DFT results

With rev-vdW-DF2, we obtain for the elementary step SiH<sub>2</sub>OH* + * → SiH<sub>2</sub>* + OH* on Ru(10-15) (remark: the barrier may be far too high, as the path may not begin at the reactant's lowest pose) a d(O–Si) at the transition state for the bond being cleaved of 2.41 Å, a magnitude of the TS imaginary frequency with the slab atoms held fixed of 209 cm-1, a total net Bader charge of the adsorbed species in the TS geometry of -0.08 e and a ZPE(TS) − ZPE(reactant state) of 0.00 eV.